corundum (Al2O3), complex of Ca at the Al position and Hf at the Al position (Ca_Al–Hf_Al), charge +1, spin 1/2, about C1 symmetry, nucleus: O with 4 Al at 1.87 to 2.18 Å and 1 O at 2.12 Å, with the most spin | PBEsol on HSE06 geometries | isotropic part of the ¹⁷O hyperfine tensor -36.0 MHz | anisotropic ¹⁷O hyperfine coupling constant b (A∥ = a + 2b) -63.2 MHz | oxygen-17 quadrupole coupling constant (QCC) -5.96 MHz | net spin within the atom's Voronoi cell 0.392 electrons
o-HfO2 (Pca21, No. 29), complex of Al at the Hf position and Sc at the Hf position (Al_Hf–Sc_Hf), charge -1, spin 1/2, about C1 symmetry, nucleus: O with 1 Al at 1.91 Å, 1 Hf at 2.29 Å and 1 Sc at 2.57 Å, with the most spin | r2SCAN on HSE06 geometries (remark: this charge is never the stable one; the electron may be partly the host's own; in a test radical the isotropic part was over 25% off the all-electron value) | isotropic part of the ¹⁷O hyperfine tensor -90.6 MHz | anisotropic ¹⁷O hyperfine coupling constant b (A∥ = a + 2b) -109 MHz
ZrHfO4 (Pc, No. 7), Rh at the Hf position (Rh_Hf), polar orthorhombic phase, Hf and Zr in alternate (001) planes, charge 0, spin 1/2, about C1 symmetry, nucleus: O with 1 Hf at 2.02 Å and 2 Zr at 2.02 to 2.13 Å, 2.81 Å from the atom with the most spin | DD-PBE0 on HSE06 geometries | isotropic part of the ¹⁷O hyperfine tensor -6.75 MHz | anisotropic ¹⁷O hyperfine coupling constant b (A∥ = a + 2b) -2.65 MHz | net spin within the atom's Voronoi cell 0.016 electrons
monoclinic ZrO2 (P21/c, No. 14), complex of Ga at the Zr position and N at the O position (Ga_Zr–N_O), charge -1, spin 1/2, on the O site with 3 Zr at a mean 2.09 Å, about C1 symmetry, nucleus: O with 3 Zr at 2.04 to 2.17 Å, 2.96 Å from the atom with the most spin | r2SCAN on HSE06 geometries (remark: this charge is never the stable one; in a test radical the isotropic part was over 25% off the all-electron value) | isotropic part of the ¹⁷O hyperfine tensor -6.68 MHz | anisotropic ¹⁷O hyperfine coupling constant b (A∥ = a + 2b) -4.16 MHz